[r2SCAN meta-GGA] ordered RbKSe0.5S0.5 (space group Pmn21), ε_biax = -0.5% in the (010) plane: first-shell K bond distance (max.) = 3.316 Å, ε_⊥ (normal to the (010) plane) = 0.431 %